{"formula": "MoO(NH2)Cl4/β-Mo2N(001) (mixed Mo/N termination)", "xc": "r2SCAN+rVV10//rev-vdW-DF2", "remark": "the same calculation in rev-vdW-DF2 missed its lab check; may include the slab's own magnetism; some starts fell apart, so it may be short-lived", "E_f [Mo(s)/HCl(g)/NH3(g)/H2O(g)/H2(g) references] [eV]": -7.21}
{"formula": "Mo(C6H6)(CO)2 adsorbed on Mo(110) precovered with 11.4 O per nm²", "case": "1.75 nm² cell", "xc": "rev-vdW-DF2", "remark": "this method missed its lab check on clean surfaces; the layer rearranges into a higher form than its reference, and a lower one may exist; the layer has a lower arrangement that the search missed", "reaction energy to form it from solid molybdenum and gaseous CH4, H2O and H2 [eV]": 7.81, "adsorption energy relative to that on the clean surface (positive = destabilized) [eV]": 1.87}
{"formula": "chlorine interstitial in low-density a-InGaZnO4 with a density of 5.24 g cm⁻³", "case": "at a site where it rests at charge -1 as a chloride ion, with Cl bonded to In at 2.43 Å, Fermi level at the conduction band minimum, against ½Cl2", "xc": "HISS", "remark": "a learned potential made the glass; not checked against measurements; one site in one model", "energy of formation for charge state -1 [eV]": -1.44}
{"formula": "CCHCHCHCHCC adsorbate on Ru(10-15)", "xc": "RPBE//rev-vdW-DF2", "remark": "the same calculation in rev-vdW-DF2 missed its lab check", "formation energy relative to CH4(g) and H2(g) [eV]": 8.31}
{"formula": "CNH2 adsorbate on Ir(111)", "xc": "rev-vdW-DF2", "remark": "this method missed its lab check", "energy of formation from CH4(g), NH3(g) and H2(g) [eV]": 0.47}
{"formula": "AlI2 adsorbed on Al/Ir-terminated IrAl(110)", "xc": "RPBE//rev-vdW-DF2", "remark": "the same calculation in rev-vdW-DF2 missed its lab check; some starts fell apart, so it may be short-lived", "formation energy relative to Al(s), HI(g) and H2(g) [eV]": -3.41}
{"formula": "interstitial F in amorphous In-Ga-Zn oxide (In:Ga:Zn = 10:1:1)", "case": "at a site where it rests at charge -1 as a fluoride ion, with F bonded to In at 2.26 Å, In at 2.31 Å, Fermi level at the conduction band minimum, against ½F2", "xc": "HSE06", "remark": "a learned potential made the glass; not checked against measurements; one site in one model", "energy of formation for charge state -1 [eV]": -3.44}
{"formula": "CH3CC/γ-TiAl(110) (Al-terminated)", "xc": "RPBE//rev-vdW-DF2", "remark": "the same calculation in rev-vdW-DF2 missed its lab check", "formation energy relative to CH4(g) and H2(g) [eV]": 3.62}
{"formula": "SiH3SiH2 on the CH2CHCH2-modified CoSi2(111) slab (silicon termination, initial CH2CHCH2 surface density 6.3 per nm²)", "case": "supercell area of 1.12 nm²", "xc": "optB88-vdW//rev-vdW-DF2", "remark": "the same calculation in rev-vdW-DF2 missed its lab check on clean surfaces; the surface itself rearranges; the layer rearranges into a higher form than its reference, and a lower one may exist; the search may have missed a lower arrangement of the layer", "formation energy relative to SiH4(g) and H2(g) [eV]": 0.62}
{"formula": "one excess H2O in molecular or dissociated (2 OH) form in a-InGaZnO (In/Ga/Zn = 1/3/6)", "case": "at a site beside a void where it rests at charge 0 as two hydroxyls, with O bonded to Zn at 1.93 Å, Zn at 1.93 Å, and O bonded to Ga at 1.86 Å, Zn at 1.92 Å, Fermi level at the conduction band minimum, against water vapour", "xc": "HISS", "remark": "a learned potential made the glass; not checked against measurements, and a related check on crystals missed; without dispersion; one site in one model; includes a lasting rearrangement of the glass", "energy of formation for charge state 0 [eV]": -2.01}
{"formula": "interstitial Cl in non-crystalline Ga-Zn oxide of metal ratio Ga:Zn = 1:5", "case": "three-coordinate chloride site when q = -1, r(Zn–Cl) = 2.36, 2.60 and 2.82 Å, E_C − E_F = 0, ½Cl2 reference state", "xc": "HSE06", "remark": "a learned potential made the glass; not checked against measurements; one site in one model", "energy of formation for charge state -1 [eV]": -0.86}
{"formula": "interstitial O in amorphous In-Ga oxide (In:Ga = 3:1)", "case": "at a site where it rests at charge 0 as a peroxide ion, with O bonded to In at 2.16 Å, In at 2.25 Å, In at 2.45 Å, and O bonded to Ga at 2.01 Å, In at 2.10 Å, Fermi level at the conduction band minimum, against ½O2", "xc": "DD-PBE0", "remark": "a learned potential made the glass; not checked against measurements, and a related check on crystals missed; a single hole may be bound too weakly; one site in one model; a lower form of another sort isn't counted", "energy of formation for charge state -1 [eV]": 0.63}
{"formula": "adsorbed Ti(HN(CH3)2)(NH2) on the nitrogen/titanium-terminated (100) surface of TiN", "xc": "rev-vdW-DF2", "remark": "this method missed its lab check", "reaction energy to form it from solid titanium and gaseous CH4, NH3 and H2 [eV]": 0.87}
{"formula": "BHOH adsorbed on W(110)", "xc": "r2SCAN+rVV10//rev-vdW-DF2", "remark": "the same calculation in rev-vdW-DF2 missed its lab check", "energy of formation from BH3(g), H2O(g) and H2(g) [eV]": -3.41}
{"formula": "Rh(CH3C(O)CHC(CH2)O)(acac)2 adsorbed on Rh(211)", "case": "acac: acetylacetonate", "xc": "optB88-vdW//rev-vdW-DF2", "remark": "the same calculation in rev-vdW-DF2 missed its lab check", "reaction energy to form it from solid rhodium and gaseous CH4, H2O and H2 [eV]": 12.02}
{"formula": "Pt(CH2CHCH2)(CH2CCH2) adsorbate on Pt(111)", "xc": "rev-vdW-DF2", "remark": "this method missed its lab check", "formation energy relative to Pt(s), CH4(g) and H2(g) [eV]": 4.79}